Computed values

1. RbNaRuO3 (space group C2/c): r²SCAN number of 4p electrons per rubidium atom in filled states 5.9, VBM-referenced center of mass of the occupied Rb 4p partial DOS -11.77 eV, number of 4d electrons per ruthenium atom in filled states 6.1, VBM-referenced center of mass of the occupied Ru 4d partial DOS -3.76 eV, number of 2p electrons per oxygen atom in filled states 5.0, VBM-referenced center of mass of the occupied O 2p partial DOS -4.88 eV
2. NaAuSe2 (space group P21/c): r²SCAN Pugh's ratio B/G 2.07, longitudinal sound velocity 2.72 km s⁻¹, speed of sound (transverse waves) 1.48 km s⁻¹, Debye velocity 1.65 km s⁻¹, T<sub>Debye</sub> 169 K, minimum lattice contribution to the thermal conductivity 0.38 W/m·K
3. Tb<sub>2</sub>PmTl<sub>3</sub>S<sub>6</sub> (space group C2/m): r2SCAN+rVV10 (remark: 4f levels left out) energy above hull (E<sub>hull</sub>) 1 meV/atom, D<sub>calc</sub> 6.66 g cm⁻³, formation energy with SOC -1.685 eV atom⁻¹
4. AuNi<sub>2</sub>La (space group Pmma): r²SCAN average volume per atom 18 A^3/atom
5. C<sub>6</sub>H<sub>6</sub>IKO<sub>4</sub>S (space group P2<sub>1</sub>/c): HSE computed E<sub>gap</sub> 4.7 eV
6. In<sub>2</sub>Pd<sub>2</sub>Sr (space group C2/m): r²SCAN shortest Pd–In bond length 2.68 Å, shortest Sr–Pd bond length 3.21 Å
7. CaIrSb2 (space group P4/nmm): r²SCAN wavelength of the dip in reflectivity 400 nm, R<sub>min</sub> at the reflectivity dip 39 %
8. MnGa2PoO8 (space group Cmmm): r²SCAN valence-band separation E<sub>v1</sub> − E<sub>v2</sub> within the VBM spin channel 0.26 eV